DFT results

LDA gives Nb2CN (space group Pmm2, No. 25) a computed band gap of 0.00 eV.

PET-OMAD-S (machine-learned potential) predicts that TaVNb2As2P2 (space group Pmm2) (1 + 1 superlattice) has a bulk modulus of 172 GPa.